Simulation summary

When Zr(NEtMe)4 adsorbed on fluorinated α-Al2O3(0001), with 15.3 bridging F per nm² (molecular adsorption, coverage 0.73 nm⁻²) is calculated with r2SCAN+rVV10, the shortest non-bonded adsorbate H to surface F distance is 2.51 Å, the largest Zr-N bond length change upon adsorption is 0.026 Å and the largest C-H bond length change upon adsorption is -0.010 Å.
We ran r2SCAN+rVV10 on RuCp2 adsorbed on fluorinated anatase TiO2(101), with 5.2 terminal F and 5.2 bridging F per nm² (molecular adsorption, coverage 0.86 nm⁻²) (remark: the gap nearly closes, so it's sensitive to the cell and method) and found that its shortest non-bonded adsorbate H to surface F distance is 2.50 Å and its largest Ru-C bond length change upon adsorption is 0.015 Å.
When Hf(OtBu)4 adsorbed on β-Si3N4(0001) with 6.0 F and 6.0 NH per nm² (molecular adsorption, coverage 0.67 nm⁻²) is calculated with r2SCAN+rVV10, the shortest non-bonded adsorbate H to surface F distance is 2.36 Å, the largest Hf-O bond length change upon adsorption is 0.029 Å and the largest C-O bond length change upon adsorption is 0.012 Å.
We ran r2SCAN+rVV10 on aniline adsorbed on α-cristobalite SiO2(101) with 4.9 F per nm² (molecular adsorption, coverage 0.61 nm⁻²) and found that its shortest non-bonded adsorbate H to surface F distance is 2.35 Å.